compound; symmetry; case; theory; remark; result; measured
α-cristobalite GeO2; P41212; (001) surface, 7.2 Å film; HSE06@PBE; -; theoretical energy gap 4.15 eV; bulk GeO2 (rutile, P42/mnm): band gap = 4.68 eV
C3Ge2Pb; P3m1; neutral carbon vacancy (VC) (site 2 of 3), 24-atom host supercell, chemical potentials taken from the elemental phases; DFT-r2SCAN; -; E_f -2.56 eV; -
tetragonal Pt2Si; -; nickel atom occupying a platinum lattice site (NiPt), substituted fraction x = 1/16; DFT (LDA); -; density of states N(E) averaged over approximately EF ± 0.4 eV 0.289 states/eV per atom; -
SSe5Sn3; -; freestanding sheet; DFT-PBEsol; -; theoretical energy gap 0.83 eV; -
WMo; Cmmm; (010) surface, 13.5 Å film; DFT-PBE; -; specific surface energy 3.03 J/m²; -
fcc Pt; -; neutral native platinum interstitial (Pt_i), 27-atom host supercell, chemical potentials taken from the elemental phases; DFT-PBE; -; E_f 7.62 eV; -
ordered GaAs0.5Sb0.5; P3m1; neutral antimony antisite on the gallium site (SbGa) (next to 1 As and 3 Sb), 36-atom host supercell; DFT-r2SCAN; doubtful: the moment doesn't fit the electron count, so bands are partly filled on this k-mesh; "net spin magnetic moment per cell 0.590 Bohr magnetons; largest atomic spin magnetic moment 0.087 Bohr magnetons"; -
delafossite CoO2Pd; R-3m; phosphorus atom occupying an oxygen lattice site (PO), substituted fraction x = 1/14; DFT-PBE; -; substitution energy 2.83 eV; -
ordered ZrSnS3.5Se0.5; Cm; neutral native tin interstitial (Sn_i), 24-atom host supercell, chemical potentials taken from the elemental phases; SevenNet-l3i5 (machine-learned potential); -; E_f -0.43 eV; -
ordered FeSe0.5Te0.5; Pmmn; (1 0 0) slab, film thickness 7.8 Å; vdW-DF-cx; doubtful: it includes the strain energy of another functional's geometry; specific surface energy 0.79 J/m²; -
Cl3Y; C2/m; -; LDA (VWN); doubtful; electron band mass 1.17 m₀; -
SSeW; P-3m1; freestanding sheet, 4-layer; HSEsol; -; ionization potential 5.63 eV; -